Simulation summary

Li2CeTmSe4 (space group P2/m) by r2SCAN meta-GGA => M_tot (excl. Tm 4f) 1 μB per formula unit, magnetization excluding the Tm 4f moments 0.061 T